Relaxed structures from a DFT study of these cases:
- a Si vacancy with added 3 H near the interface of Si4O5N2 on Si(001)
- a Si vacancy near the interface of Si4O5N2 on Si(001)

They can include metastable forms and reference structures, such as a clean host or a free molecule. Learned potentials proposed many of the starting structures, and made any amorphous part.

A periodic cell (H9N22O54Si153, net moment 1 μB), relaxed in r2SCAN:
238
Lattice="11.5491 0 0 0 11.5491 0 -0.5436 -0.5228 28.8671" pbc="T T T"
O 10.904 7.297 0.161
O 0.394 11.349 0.293
O 3.304 11.324 0.319
Si 10.299 11.417 0.491
Si 2.195 3.555 0.64
Si 9.293 3.847 0.582
O 5.151 6.022 0.59
Si 4.571 7.532 0.65
Si 4.946 11.248 0.623
Si 5.202 3.285 0.823
Si 9.459 7.448 1
Si 2.27 7.588 1.007
Si 1.844 11.35 1.113
Si 9.559 1.787 1.808
O 5.55 8.07 1.837
Si 5.469 5.236 2.037
Si 1.785 5.524 2.007
Si 9.547 9.58 1.955
Si 5.486 1.455 2.129
Si 1.835 1.826 2.222
Si 9.364 5.521 2.234
Si 5.53 9.661 2.285
Si 1.816 9.422 2.373
Si 7.582 1.72 3.26
Si 11.352 1.858 3.405
Si 7.38 5.609 3.422
Si 11.399 5.559 3.418
Si 7.613 9.653 3.387
Si 3.64 5.559 3.495
Si 11.335 9.455 3.507
Si 3.695 1.724 3.622
Si 3.685 9.566 3.736
Si 7.494 3.65 4.731
Si 7.493 7.613 4.705
Si 7.581 -0.066 4.816
Si 11.377 3.705 4.85
Si 11.353 7.498 4.805
Si 11.362 11.447 4.778
Si 3.695 3.686 4.906
Si 3.694 7.51 4.867
Si 3.64 11.449 5.047
Si 9.406 7.532 6.13
Si 1.667 -0.113 6.25
Si 9.477 -0.105 6.189
Si 1.744 3.684 6.229
Si 5.639 3.674 6.208
Si 9.415 3.703 6.154
Si 1.733 7.533 6.181
Si 5.635 7.556 6.18
Si 5.657 11.428 6.22
Si 5.648 5.626 7.548
Si 9.42 5.63 7.535
Si 1.71 9.474 7.53
Si 5.616 9.479 7.548
Si 9.446 9.477 7.503
Si 1.724 1.784 7.607
Si 5.624 1.773 7.588
Si 9.457 1.799 7.561
Si 1.745 5.628 7.573
Si 3.679 1.76 8.917
Si 7.54 1.774 8.932
Si 3.698 5.634 8.912
Si 7.535 5.63 8.944
Si 11.355 5.634 8.921
Si 3.649 9.496 8.867
Si 7.541 9.483 8.901
Si 11.359 9.485 8.898
Si 11.365 1.785 8.952
Si -0.174 -0.158 10.3
Si 3.661 -0.164 10.274
Si 7.527 -0.152 10.287
Si -0.173 3.7 10.291
Si 3.687 3.682 10.263
Si 7.527 3.69 10.281
Si -0.168 7.589 10.27
Si 3.665 7.596 10.252
Si 7.54 7.578 10.281
Si 5.581 -0.146 11.633
Si 1.77 3.664 11.636
Si 5.601 3.696 11.634
Si 9.446 3.654 11.624
Si 9.474 7.602 11.634
Si 5.59 7.66 11.607
Si 1.764 -0.168 11.676
Si 9.447 -0.152 11.655
Si 1.752 7.563 11.654
Si 9.516 5.618 12.869
Si 5.543 5.703 12.864
Si 5.566 1.756 13.007
Si 9.434 1.751 13.036
Si 1.767 5.592 12.967
Si 1.741 1.756 13.051
Si 1.817 9.469 13.072
Si 5.645 9.547 13.077
Si 9.451 9.505 13.055
Si 7.535 5.78 14.046
Si -0.169 5.431 14.299
Si 3.689 5.687 14.327
Si -0.201 1.672 14.418
Si 7.481 1.726 14.375
Si 3.674 1.809 14.421
Si -0.151 9.428 14.378
Si 3.756 9.503 14.483
Si 7.569 9.631 14.51
Si 7.325 3.861 15.282
Si -0.183 7.398 15.494
Si 7.536 7.555 15.593
Si 3.626 3.79 15.733
Si -0.188 -0.255 15.813
Si 3.72 -0.089 15.817
Si -0.29 3.545 15.824
Si 3.821 7.543 15.812
Si 7.619 -0.009 16.056
Si 9.057 3.854 16.747
H 2.6 7.529 16.653
Si 5.624 4.444 16.802
Si 9.485 7.087 16.774
Si 5.792 6.799 16.94
Si 1.731 0.123 17.059
H 1.705 1.621 17.052
Si 1.686 4.129 17.051
H 1.542 5.602 17.215
Si 5.569 -0.029 17.299
N 9.284 5.432 17.405
Si 9.678 -0.048 17.481
O 8.303 2.759 17.787
H 0.102 7.953 18.23
O 1.054 8.186 18.217
O 5.342 10.108 18.172
O 6.044 3.952 18.35
N 5.647 1.34 18.439
N 9.833 7.626 18.436
O 10.247 1.105 18.539
O 2.019 3.547 18.548
O 6.276 6.962 18.506
O 9.468 10.217 18.462
Si 6.898 2.593 18.613
Si 9.702 5.978 18.946
Si 1.829 -0.046 19.421
O 3.312 8.688 19.419
Si 9.377 8.933 19.441
O 11.121 5.395 19.453
Si 4.381 9.919 19.493
N 3.555 -0.105 19.609
Si 1.707 8.452 19.673
Si 4.541 1.305 19.809
Si 7.126 7.03 19.885
N 1.027 1.471 20.013
N 7.79 8.634 20.005
Si 10.848 1.324 20.052
O 7.404 2.302 20.114
Si 1.927 3.001 20.064
N 8.483 5.902 20.117
N 1.196 10.058 20.204
N 3.485 2.496 20.612
O 1.327 7.107 20.608
O 5.366 9.632 20.75
O 7.523 -0.337 20.781
Si 0.446 5.695 20.794
O 10.364 9.043 20.777
O 10.532 0.014 20.938
O 10.139 2.527 20.885
H 6.135 6.796 20.934
O 1.343 4.3 20.955
Si 6.968 9.712 21.039
Si 7.051 1.157 21.232
Si -0.149 10.238 21.247
N 5.375 1.13 21.359
Si 9.014 5.634 21.73
N 10.753 5.866 22.019
H 2.929 0.473 22.114
Si 3.89 1.579 22.097
O 8.619 4.148 22.238
Si 9.254 2.664 22.262
O 8.014 1.62 22.445
O 8.093 6.692 22.544
O 7.265 9.253 22.579
O 0.427 10.428 22.757
Si 7.211 7.804 23.308
O 5.627 7.403 23.368
O 10.188 2.427 23.552
O 3.95 2.037 23.661
H 1.261 4.731 23.739
Si 10.963 6.165 23.711
O 10.809 7.751 24.065
Si 0.982 10.918 24.224
H 7.065 4.39 24.322
N 0.86 5.463 24.311
O 3.218 8.092 24.34
O 2.502 -0.064 24.388
O 9.645 5.543 24.447
O 0.071 0.595 24.738
Si 4.696 7.505 24.689
Si 3.576 1.037 24.931
N 7.831 7.75 24.907
Si 10.463 1.69 24.962
N 7.105 4.955 25.159
N 0.872 9.492 25.155
Si 8.382 6.087 25.31
Si 10.899 8.759 25.341
O 4.907 0.262 25.43
O 4.589 6.022 25.377
O 9.783 9.924 25.417
O 9.176 0.929 25.587
Si 2.193 8.509 25.552
N 5.374 8.614 25.817
O 10.918 2.833 25.994
Si 1.348 5.554 25.967
Si 7.055 8.829 26.026
N 7.266 10.55 26.018
O 3.027 1.953 26.144
Si 5.73 5.143 26.162
O 1.807 7.082 26.221
Si 8.891 11.02 26.232
O 2.477 4.474 26.394
Si 5.93 -0.085 26.657
O 10.864 7.922 26.718
O 2.963 9.384 26.66
N 5.099 3.67 26.789
N 8.866 6.152 26.936
Si 3.403 3.292 27.015
N 0.008 5.27 27.015
Si 4.457 9.098 27.173
O 6.487 1.295 27.303
Si -0.403 3.638 27.366
O 6.29 6.031 27.412
Si 10.452 6.517 27.424
O 7.455 8.379 27.542
O 9.226 11.018 27.824
Si 6.086 2.753 27.923
Si 7.622 6.793 27.941
N 5.104 10.533 27.885
O 0.734 2.83 28.172
O 4.378 7.882 28.217
O 9.922 3.641 28.389
O 7.453 3.439 28.452
H 1.205 7.319 28.522
N 3.195 2.99 28.73

A periodic cell (H9N22O54Si153, net moment 1 μB), relaxed in r2SCAN:
238
Lattice="11.5491 0 0 0 11.5491 0 -0.5436 -0.5228 28.8671" pbc="T T T"
O 10.906 7.298 0.165
O 0.394 11.348 0.292
O 3.304 11.324 0.318
Si 10.299 11.417 0.49
Si 2.198 3.553 0.638
Si 9.296 3.848 0.585
O 5.154 6.021 0.59
Si 4.573 7.53 0.65
Si 4.946 11.247 0.623
Si 5.207 3.284 0.824
Si 9.46 7.447 1.002
Si 2.271 7.587 1.006
Si 1.845 11.349 1.112
Si 9.557 1.786 1.808
O 5.549 8.069 1.839
Si 5.469 5.236 2.038
Si 1.784 5.523 2.005
Si 9.545 9.581 1.954
Si 5.485 1.455 2.129
Si 1.833 1.826 2.22
Si 9.361 5.522 2.237
Si 5.528 9.661 2.286
Si 1.814 9.421 2.37
Si 7.58 1.719 3.26
Si 11.351 1.858 3.405
Si 7.378 5.61 3.424
Si 11.397 5.559 3.417
Si 7.611 9.654 3.386
Si 3.637 5.559 3.494
Si 11.334 9.455 3.505
Si 3.692 1.724 3.62
Si 3.681 9.565 3.735
Si 7.49 3.65 4.73
Si 7.49 7.614 4.705
Si 7.577 -0.066 4.816
Si 11.374 3.704 4.849
Si 11.35 7.497 4.804
Si 11.358 11.447 4.777
Si 3.69 3.686 4.904
Si 3.689 7.51 4.865
Si 3.635 11.449 5.044
Si 9.403 7.531 6.13
Si 1.662 -0.113 6.248
Si 9.473 -0.106 6.188
Si 1.739 3.684 6.228
Si 5.633 3.675 6.204
Si 9.411 3.703 6.154
Si 1.729 7.533 6.18
Si 5.63 7.556 6.178
Si 5.65 11.427 6.216
Si 5.64 5.626 7.545
Si 9.413 5.629 7.535
Si 1.704 9.474 7.529
Si 5.608 9.48 7.544
Si 9.44 9.476 7.502
Si 1.719 1.784 7.605
Si 5.616 1.773 7.581
Si 9.452 1.798 7.561
Si 1.739 5.628 7.572
Si 3.674 1.76 8.914
Si 7.529 1.772 8.924
Si 3.691 5.634 8.911
Si 7.525 5.629 8.941
Si 11.348 5.633 8.92
Si 3.643 9.497 8.866
Si 7.531 9.484 8.898
Si 11.352 9.485 8.896
Si 11.36 1.785 8.951
Si 3.654 7.597 10.25
Si -0.178 -0.158 10.299
Si 3.658 -0.163 10.272
Si 7.516 -0.151 10.282
Si -0.177 3.7 10.291
Si 3.682 3.681 10.26
Si 7.516 3.685 10.273
Si -0.18 7.588 10.268
Si 7.521 7.577 10.276
Si 5.573 -0.15 11.637
Si 9.436 -0.144 11.644
Si 9.434 3.647 11.613
Si 1.768 3.664 11.636
Si 5.595 3.692 11.633
Si 9.454 7.602 11.622
Si 5.573 7.658 11.611
Si 1.763 -0.166 11.673
Si 1.741 7.562 11.652
Si 9.482 5.612 12.848
Si 5.52 5.699 12.864
Si 5.566 1.754 13.008
Si 9.433 1.752 13.037
Si 1.752 5.592 12.966
Si 9.415 9.514 13.032
Si 1.742 1.756 13.052
Si 1.797 9.471 13.067
Si 5.618 9.54 13.088
Si 7.513 5.78 14.043
Si -0.21 5.423 14.261
Si 3.669 5.687 14.342
Si -0.195 9.446 14.337
Si -0.199 1.677 14.419
Si 7.481 1.728 14.378
Si 3.676 1.801 14.424
Si 3.722 9.492 14.504
Si 7.55 9.632 14.508
Si 7.332 3.863 15.286
Si -0.134 7.406 15.448
Si 7.564 7.556 15.591
Si 3.632 3.78 15.734
Si -0.188 -0.258 15.805
Si 3.717 -0.093 15.828
Si -0.281 3.557 15.819
Si 3.857 7.525 15.814
Si 7.621 -0.01 16.057
H 1.172 7.392 16.154
Si 9.07 3.859 16.746
Si 5.629 4.439 16.803
Si 9.531 7.092 16.772
Si 5.816 6.79 16.941
Si 1.727 0.113 17.068
H 1.685 1.611 17.057
Si 1.705 4.126 17.058
H 1.604 5.596 17.249
Si 5.576 -0.033 17.303
N 9.312 5.437 17.404
Si 9.688 -0.045 17.479
O 8.314 2.766 17.788
H 0.179 7.951 18.235
O 5.358 10.105 18.182
O 1.127 8.184 18.252
N 5.659 1.339 18.44
O 6.05 3.95 18.352
N 9.87 7.63 18.433
O 10.259 1.108 18.539
O 6.301 6.958 18.505
O 9.491 10.218 18.46
Si 6.91 2.594 18.613
O 2.024 3.525 18.551
Si 9.728 5.983 18.947
Si 1.843 -0.053 19.433
Si 9.405 8.934 19.438
O 11.147 5.402 19.459
O 3.35 8.681 19.475
Si 4.407 9.921 19.51
N 3.571 -0.106 19.611
Si 1.746 8.449 19.717
Si 4.555 1.305 19.811
Si 7.149 7.035 19.884
N 1.04 1.463 20.024
N 7.814 8.638 20
Si 10.861 1.321 20.052
O 7.418 2.303 20.113
Si 1.939 2.993 20.071
N 8.506 5.908 20.116
N 1.222 10.055 20.232
N 3.498 2.492 20.617
O 1.352 7.103 20.644
O 7.552 -0.332 20.783
Si 0.466 5.692 20.807
O 10.384 9.04 20.779
O 5.399 9.646 20.763
O 10.542 0.009 20.933
O 10.154 2.524 20.887
H 6.156 6.804 20.933
O 1.358 4.294 20.962
Si 7.001 9.716 21.041
Si 7.068 1.159 21.233
Si -0.136 10.238 21.256
N 5.392 1.13 21.359
Si 9.029 5.634 21.731
N 10.766 5.862 22.026
H 2.952 0.463 22.117
Si 3.907 1.574 22.099
O 8.632 4.148 22.235
Si 9.267 2.665 22.263
O 8.027 1.624 22.448
O 8.105 6.688 22.546
O 7.298 9.253 22.579
O 0.422 10.434 22.77
Si 7.227 7.805 23.309
O 5.64 7.414 23.366
O 10.201 2.428 23.554
O 3.962 2.034 23.663
H 1.268 4.725 23.748
Si 10.973 6.163 23.717
O 10.819 7.749 24.071
Si 0.986 10.922 24.234
H 7.076 4.386 24.323
N 0.869 5.461 24.317
O 3.226 8.093 24.341
O 2.507 -0.062 24.39
O 9.654 5.54 24.451
Si 4.705 7.507 24.686
O 0.078 0.599 24.755
Si 3.583 1.037 24.933
N 7.84 7.748 24.91
Si 10.467 1.692 24.967
N 7.113 4.953 25.16
N 0.879 9.493 25.161
Si 8.39 6.085 25.312
Si 10.906 8.759 25.346
O 4.912 0.26 25.433
O 4.599 6.021 25.369
O 9.79 9.924 25.418
O 9.178 0.929 25.584
Si 2.202 8.509 25.553
N 5.382 8.612 25.819
O 10.912 2.838 26
Si 1.355 5.555 25.973
Si 7.063 8.827 26.027
N 7.27 10.548 26.018
O 3.033 1.955 26.144
Si 5.737 5.141 26.16
O 1.814 7.084 26.223
Si 8.895 11.02 26.231
O 2.485 4.477 26.399
Si 5.935 -0.087 26.66
O 10.869 7.923 26.723
O 2.971 9.385 26.66
N 5.105 3.669 26.79
N 8.872 6.15 26.939
Si 3.41 3.292 27.017
N 0.014 5.272 27.02
Si 4.464 9.096 27.175
O 6.492 1.293 27.304
Si -0.399 3.64 27.37
O 6.295 6.031 27.41
Si 10.457 6.518 27.429
O 7.461 8.377 27.544
O 9.228 11.02 27.823
Si 6.092 2.753 27.923
Si 7.627 6.791 27.942
N 5.11 10.53 27.887
O 0.741 2.829 28.168
O 4.383 7.879 28.218
O 7.461 3.438 28.447
O 9.932 3.645 28.402
H 1.207 7.319 28.52
N 3.2 2.989 28.731

A periodic cell (H9N22O54Si153, charge +1), relaxed in r2SCAN:
238
Lattice="11.5491 0 0 0 11.5491 0 -0.5436 -0.5228 28.8671" pbc="T T T"
O 10.91 7.295 0.16
O 3.312 11.327 0.325
O 0.403 11.351 0.3
Si 10.308 11.417 0.492
Si 2.2 3.558 0.645
Si 9.298 3.848 0.579
O 5.16 6.026 0.595
Si 4.954 11.251 0.623
Si 4.581 7.536 0.654
Si 5.205 3.286 0.823
Si 9.466 7.448 0.998
Si 2.28 7.593 1.012
Si 1.854 11.353 1.117
Si 9.568 1.789 1.808
O 5.556 8.072 1.847
Si 5.478 5.237 2.038
Si 1.796 5.529 2.013
Si 9.558 9.581 1.955
Si 5.495 1.458 2.132
Si 1.844 1.83 2.228
Si 9.375 5.522 2.233
Si 5.541 9.665 2.286
Si 1.829 9.427 2.38
Si 7.592 1.723 3.259
Si 11.361 1.862 3.406
Si 7.391 5.611 3.421
Si 11.408 5.564 3.418
Si 7.624 9.657 3.387
Si 3.652 5.563 3.5
Si 11.345 9.459 3.508
Si 3.706 1.728 3.625
Si 3.699 9.573 3.743
Si 7.506 3.653 4.73
Si 7.505 7.617 4.702
Si 7.593 -0.061 4.816
Si 11.389 3.709 4.85
Si 11.364 7.502 4.804
Si 11.373 11.452 4.778
Si 3.708 3.689 4.911
Si 3.707 7.515 4.869
Si 3.655 -0.092 5.055
Si 9.417 7.536 6.127
Si 5.675 -0.112 6.228
Si 9.488 -0.1 6.188
Si 1.755 3.688 6.229
Si 5.655 3.678 6.211
Si 9.427 3.708 6.153
Si 1.744 7.538 6.179
Si 5.649 7.56 6.181
Si 1.677 -0.107 6.25
Si 5.66 5.63 7.548
Si 9.432 5.635 7.531
Si 1.721 9.479 7.527
Si 5.628 9.484 7.548
Si 9.457 9.482 7.499
Si 1.736 1.79 7.607
Si 5.646 1.782 7.602
Si 9.471 1.805 7.562
Si 1.757 5.634 7.57
Si 3.692 1.765 8.916
Si 3.71 5.637 8.909
Si 7.55 5.635 8.942
Si 11.366 5.639 8.916
Si 3.66 9.501 8.864
Si 7.555 9.49 8.9
Si 11.369 9.492 8.893
Si 7.569 1.783 8.95
Si 11.376 1.79 8.953
Si 3.679 7.6 10.246
Si -0.161 -0.153 10.298
Si 3.672 -0.16 10.27
Si 7.541 -0.154 10.296
Si -0.157 3.71 10.289
Si 3.701 3.687 10.258
Si 7.549 3.711 10.299
Si -0.155 7.595 10.26
Si 7.546 7.582 10.275
Si 5.59 -0.14 11.631
Si 1.784 3.662 11.631
Si 5.612 3.696 11.632
Si 9.481 3.665 11.645
Si 1.762 7.569 11.643
Si 9.488 7.615 11.623
Si 5.601 7.664 11.606
Si 1.775 -0.157 11.672
Si 9.468 -0.143 11.663
Si 1.796 5.598 12.95
Si 5.546 5.703 12.855
Si 9.516 5.656 12.888
Si 5.569 1.76 13.006
Si 9.437 1.758 13.047
Si 1.748 1.76 13.054
Si 1.846 9.472 13.055
Si 9.44 9.498 13.059
Si 5.652 9.553 13.069
Si 7.528 5.78 14.056
Si -0.116 5.387 14.317
Si 3.703 5.684 14.327
Si -0.198 1.669 14.418
Si 7.478 1.727 14.378
Si 3.678 1.812 14.421
Si -0.115 9.469 14.374
Si 3.77 9.514 14.481
Si 7.565 9.646 14.519
Si 7.31 3.859 15.287
Si 11.178 7.4 15.365
Si 7.485 7.564 15.581
Si 3.617 3.79 15.735
Si -0.195 -0.242 15.835
Si 3.721 -0.082 15.816
Si 3.805 7.55 15.798
Si 11.245 3.518 15.854
Si 7.613 0 16.066
H 2.557 7.543 16.603
Si 9.031 3.842 16.757
Si 5.609 4.438 16.812
Si 9.403 7.073 16.809
H 1.705 1.626 17.039
Si 5.761 6.791 16.961
Si 1.736 0.127 17.061
Si 1.678 4.124 17.058
H 1.499 5.598 17.201
Si 5.561 -0.029 17.306
N 9.253 5.422 17.413
Si 9.66 -0.052 17.496
O 8.284 2.746 17.79
H 0.059 7.952 18.226
O 1.014 8.173 18.174
O 5.333 10.102 18.163
N 5.633 1.336 18.443
O 6.035 3.948 18.354
N 9.813 7.617 18.434
O 10.234 1.099 18.546
O 2.019 3.548 18.549
O 6.269 6.956 18.512
O 9.452 10.203 18.458
Si 6.882 2.585 18.625
Si 9.688 5.964 18.96
Si 1.82 -0.05 19.42
O 11.11 5.381 19.445
O 3.291 8.682 19.371
Si 9.36 8.928 19.452
Si 4.366 9.908 19.482
N 3.544 -0.114 19.605
Si 1.685 8.444 19.631
Si 4.529 1.295 19.819
Si 7.112 7.021 19.902
N 1.018 1.466 20.007
N 7.774 8.626 20.009
Si 10.839 1.317 20.062
O 7.39 2.297 20.122
Si 1.921 2.997 20.068
N 8.47 5.895 20.125
N 1.176 10.045 20.172
N 3.477 2.49 20.613
O 1.31 7.101 20.567
O 5.348 9.612 20.737
O 7.504 -0.344 20.775
Si 0.436 5.689 20.79
O 10.358 9.031 20.773
O 10.527 0 20.938
O 10.129 2.518 20.891
O 1.333 4.296 20.949
H 6.113 6.783 20.941
Si 6.948 9.706 21.042
Si 7.04 1.149 21.241
Si -0.15 10.225 21.244
N 5.362 1.119 21.364
Si 9.007 5.631 21.743
N 10.748 5.865 22.015
H 2.913 0.474 22.115
Si 3.88 1.576 22.106
O 8.608 4.143 22.238
Si 9.244 2.66 22.272
O 8.008 1.61 22.449
O 8.085 6.699 22.536
O 7.248 9.253 22.579
O 0.449 10.413 22.741
Si 7.204 7.805 23.315
O 5.623 7.399 23.37
O 10.18 2.432 23.558
O 3.945 2.035 23.666
Si 10.964 6.166 23.711
H 1.228 4.697 23.755
O 10.813 7.751 24.063
Si 0.988 10.911 24.217
H 7.063 4.387 24.327
N 0.86 5.461 24.307
O 3.219 8.095 24.342
O 2.507 -0.069 24.389
O 9.637 5.544 24.434
O 0.069 0.589 24.71
Si 4.694 7.505 24.694
Si 3.577 1.033 24.938
N 7.832 7.751 24.908
Si 10.47 1.686 24.963
N 7.103 4.957 25.16
N 0.874 9.491 25.153
Si 8.381 6.087 25.311
Si 10.901 8.758 25.342
O 4.912 0.263 25.431
O 4.587 6.024 25.384
O 9.786 9.922 25.416
O 9.186 0.929 25.595
Si 2.195 8.508 25.555
N 5.376 8.616 25.82
O 10.944 2.824 25.991
Si 1.35 5.552 25.965
Si 7.057 8.831 26.029
N 7.271 10.552 26.021
O 3.028 1.948 26.152
Si 5.729 5.144 26.165
O 1.805 7.08 26.218
Si 8.897 11.018 26.235
O 2.476 4.469 26.392
Si 5.936 -0.082 26.659
O 10.867 7.92 26.717
O 2.962 9.38 26.666
N 5.1 3.67 26.792
N 8.87 6.151 26.935
Si 3.405 3.291 27.016
N 0.01 5.267 27.014
Si 4.459 9.101 27.175
O 6.494 1.297 27.305
Si -0.397 3.634 27.364
O 6.293 6.031 27.415
Si 10.456 6.515 27.423
O 7.459 8.379 27.544
O 9.234 11.013 27.827
Si 6.088 2.754 27.924
Si 7.626 6.793 27.941
N 5.108 10.536 27.886
O 0.733 2.832 28.185
O 4.388 7.889 28.225
O 9.916 3.632 28.373
O 7.449 3.443 28.463
H 1.21 7.324 28.529
N 3.198 2.993 28.733

A periodic cell (H9N22O54Si153, charge +1), relaxed in r2SCAN:
238
Lattice="11.5491 0 0 0 11.5491 0 -0.5436 -0.5228 28.8671" pbc="T T T"
O 10.905 7.297 0.171
O 0.39 11.346 0.297
O 3.302 11.323 0.321
Si 10.295 11.418 0.488
Si 2.197 3.551 0.639
Si 9.293 3.848 0.585
O 5.15 6.019 0.592
Si 4.944 11.246 0.621
Si 4.569 7.529 0.651
Si 5.207 3.282 0.824
Si 9.457 7.445 1.002
Si 2.267 7.586 1.005
Si 1.841 11.348 1.111
Si 9.552 1.785 1.808
O 5.541 8.065 1.847
Si 5.466 5.233 2.037
Si 1.779 5.521 2.005
Si 9.539 9.58 1.951
Si 5.482 1.452 2.131
Si 1.828 1.825 2.221
Si 9.357 5.521 2.238
Si 5.522 9.659 2.286
Si 1.809 9.419 2.371
Si 7.576 1.718 3.258
Si 11.344 1.858 3.402
Si 7.373 5.61 3.423
Si 11.392 5.558 3.416
Si 7.606 9.654 3.384
Si 3.632 5.558 3.492
Si 11.326 9.455 3.502
Si 3.688 1.723 3.618
Si 3.675 9.565 3.734
Si 7.484 3.648 4.727
Si 7.484 7.614 4.701
Si 7.571 -0.066 4.813
Si 11.366 3.703 4.849
Si 11.344 7.498 4.8
Si 11.351 11.447 4.774
Si 3.683 3.686 4.901
Si 3.684 7.509 4.862
Si 3.629 11.448 5.043
Si 9.396 7.532 6.124
Si 1.654 -0.112 6.244
Si 9.465 -0.106 6.186
Si 1.732 3.685 6.224
Si 5.628 3.675 6.2
Si 9.401 3.702 6.152
Si 1.722 7.535 6.175
Si 5.624 7.557 6.173
Si 5.645 11.428 6.212
Si 5.633 5.626 7.538
Si 9.407 5.63 7.528
Si 1.696 9.475 7.522
Si 5.602 9.48 7.538
Si 9.434 9.476 7.498
Si 1.71 1.785 7.599
Si 5.608 1.774 7.578
Si 9.442 1.797 7.563
Si 1.732 5.63 7.565
Si 3.665 1.762 8.906
Si 7.515 1.771 8.927
Si 11.353 1.787 8.947
Si 3.685 5.635 8.902
Si 7.518 5.629 8.933
Si 11.342 5.634 8.913
Si 3.635 9.501 8.856
Si 7.523 9.486 8.893
Si 11.344 9.488 8.891
Si 3.645 7.6 10.235
Si -0.19 -0.156 10.292
Si 3.645 -0.161 10.263
Si 7.506 -0.158 10.286
Si -0.183 3.704 10.284
Si 3.673 3.683 10.25
Si 7.515 3.69 10.268
Si -0.189 7.589 10.258
Si 7.52 7.577 10.266
Si 5.552 -0.145 11.635
Si 9.427 -0.139 11.642
Si 9.431 3.645 11.61
Si 1.762 3.664 11.629
Si 5.586 3.68 11.619
Si 1.736 7.569 11.638
Si 9.448 7.603 11.62
Si 5.563 7.663 11.595
Si 1.751 -0.152 11.663
Si 9.497 5.61 12.841
Si 5.548 5.699 12.831
Si 1.745 5.601 12.947
Si 5.564 1.754 13.009
Si 9.431 1.754 13.038
Si 1.772 9.479 13.045
Si 9.409 9.516 13.024
Si 1.735 1.761 13.051
Si 5.624 9.531 13.08
Si 7.521 5.767 14.033
Si -0.202 5.422 14.27
Si 3.676 5.663 14.315
Si -0.207 9.459 14.339
Si -0.202 1.681 14.422
Si 7.479 1.726 14.379
Si 3.671 1.807 14.417
Si 3.687 9.549 14.491
Si 7.545 9.646 14.51
Si 7.333 3.861 15.292
Si -0.148 7.415 15.435
Si 7.55 7.556 15.555
Si 3.627 3.778 15.741
Si 3.998 7.546 15.677
Si -0.188 -0.25 15.81
Si 3.717 -0.066 15.849
Si -0.28 3.557 15.827
Si 7.624 -0.003 16.066
H 1.148 7.404 16.169
Si 9.071 3.858 16.755
Si 5.625 4.414 16.813
Si 9.513 7.089 16.787
Si 5.828 6.754 16.971
Si 1.72 0.121 17.08
H 1.671 1.618 17.057
Si 1.702 4.126 17.07
Si 5.583 -0.033 17.316
H 1.621 5.599 17.25
N 9.311 5.438 17.409
Si 9.693 -0.042 17.489
O 8.315 2.764 17.79
H 0.207 7.949 18.226
O 1.155 8.18 18.248
O 5.361 10.099 18.177
N 5.666 1.337 18.446
O 6.051 3.942 18.359
N 9.867 7.632 18.431
O 10.265 1.112 18.541
O 6.351 6.967 18.497
O 9.493 10.217 18.459
Si 6.917 2.587 18.626
O 2.035 3.523 18.553
Si 9.737 5.983 18.956
Si 1.851 -0.053 19.447
Si 9.412 8.937 19.447
O 11.161 5.41 19.456
O 3.364 8.677 19.47
Si 4.416 9.92 19.515
N 3.579 -0.108 19.608
Si 1.759 8.446 19.723
Si 4.561 1.304 19.822
Si 7.171 7.037 19.905
N 1.046 1.463 20.026
N 7.825 8.641 20.013
Si 10.866 1.321 20.06
O 7.426 2.302 20.122
Si 1.947 2.993 20.079
N 8.518 5.907 20.123
N 1.233 10.052 20.233
N 3.505 2.491 20.621
O 1.361 7.102 20.643
O 7.559 -0.329 20.788
Si 0.473 5.693 20.815
O 10.399 9.035 20.777
O 5.409 9.647 20.763
O 10.549 0 20.927
O 10.158 2.521 20.892
H 6.149 6.801 20.922
O 1.362 4.293 20.96
Si 7.009 9.72 21.055
Si 7.075 1.159 21.246
Si -0.126 10.235 21.263
N 5.398 1.128 21.366
Si 9.037 5.635 21.745
N 10.774 5.863 22.029
H 2.957 0.462 22.119
Si 3.912 1.574 22.11
O 8.636 4.147 22.236
Si 9.274 2.666 22.273
O 8.034 1.624 22.458
O 8.103 6.696 22.536
O 7.301 9.256 22.59
O 0.431 10.436 22.772
Si 7.228 7.805 23.317
O 5.641 7.415 23.366
O 10.211 2.43 23.558
O 3.966 2.035 23.669
Si 10.979 6.163 23.725
H 1.238 4.689 23.774
O 10.826 7.748 24.076
Si 0.99 10.922 24.242
H 7.08 4.374 24.331
N 0.872 5.457 24.322
O 3.227 8.093 24.342
O 2.511 -0.062 24.391
O 9.65 5.54 24.442
Si 4.705 7.505 24.688
O 0.081 0.599 24.759
Si 3.585 1.035 24.94
N 7.843 7.744 24.914
Si 10.47 1.691 24.973
N 7.114 4.949 25.162
N 0.881 9.494 25.165
Si 8.391 6.08 25.316
O 4.914 0.26 25.437
O 4.6 6.018 25.368
Si 10.908 8.76 25.352
O 9.791 9.923 25.419
O 9.177 0.929 25.582
Si 2.203 8.509 25.556
N 5.384 8.608 25.822
O 10.91 2.839 26.005
Si 1.357 5.555 25.979
Si 7.064 8.825 26.031
N 7.271 10.546 26.02
O 3.031 1.953 26.149
Si 5.736 5.139 26.16
O 1.813 7.084 26.225
Si 8.896 11.02 26.23
O 2.486 4.476 26.405
Si 5.938 -0.088 26.663
O 10.868 7.924 26.729
O 2.973 9.384 26.663
N 5.105 3.667 26.792
N 8.874 6.146 26.942
Si 3.41 3.29 27.019
N 0.016 5.272 27.027
Si 4.466 9.094 27.176
O 6.495 1.29 27.309
Si -0.4 3.641 27.375
O 6.294 6.029 27.411
Si 10.458 6.518 27.434
O 7.463 8.375 27.547
O 9.228 11.023 27.823
Si 6.092 2.751 27.923
Si 7.626 6.788 27.942
N 5.111 10.529 27.89
O 0.74 2.825 28.171
O 4.384 7.881 28.223
O 7.459 3.44 28.449
O 9.934 3.646 28.41
H 1.201 7.32 28.521
N 3.2 2.987 28.735
